With DFT-r2SCAN, we obtain for NaCaAgC₄ (R3m, No. 160) a calculated density of 2.39 g/cm3, an energy relative to competing phases of 379 meV per atom and a crystal binding energy relative to isolated atoms of 4.95 eV atom⁻¹.

With DFT-r2SCAN, we obtain for Li5CuO3 (Cccm) a total magnetic moment per atom of 0.00 Bohr magnetons per atom.

Calculations on Pb2ScNbO6 (R3m) with r2SCAN+rVV10 yield a calculated density of 7.91 g/cm3 and a crystal binding energy relative to isolated atoms of 6.00 eV atom⁻¹.

With DFT-r2SCAN, we obtain for Na3Fe5O8 (P-4) a heat of formation of -1.64 eV atom⁻¹.

Calculations on Li₄Ag₂Ga (Cmmm, No. 65) with r2SCAN+rVV10 yield a calculated density of 4.31 g/cm3, an energy relative to competing phases of 56 meV per atom, a crystal binding energy relative to isolated atoms of 2.42 eV atom⁻¹ and a DOS(E_F) of 0.32 per eV per atom.

With r2SCAN+U, we obtain for GdMnO₄ (I4₁/amd, No. 141) a ΔV/V_0 on Li insertion of 5.5 %, a mean lithium intercalation potential of 2.90 V, a mean binding energy of lithium in the interstices of 2.90 eV atom⁻¹, an inserted Li per f.u. of 1 and an energy above competing phases after full Li insertion of 187 meV per atom.

With r2SCAN+D4, we obtain for PtGaI₇ (Cm, No. 8) a calculated density of 5.31 g/cm3 and an energy relative to competing phases of 122 meV per atom.

Calculations on indium niobate (P2/c, No. 13) with DFT-r2SCAN yield an ion-clamped dielectric constant (r²SCAN) of 4.82.

Calculations on MnCrO4 (Cmcm) with DFT (r2SCAN) yield a band gap of the r2SCAN starting point for G0W0 of 0.39 eV.

With DFT-r2SCAN, we obtain for WMoRe2B2 (Fmm2) a G of 174 GPa and a Young's modulus of 449 GPa.

Calculations on LuMnPt (P-62m) with DFT-r2SCAN yield a heat of formation of -0.93 eV atom⁻¹.

With DFT-PBE, we obtain for TiW₃ (Fm3̄m, No. 225) a heat of formation of -0.06 eV atom⁻¹.